First-principles data

Lu4O3Se3 (space group Cm), on the lattice of Lu4O3S3 | PBE | computed bandgap energy: 1.33 eV
GaBiO4 (space group P3_121) | LDA | computed bandgap energy: 0.98 eV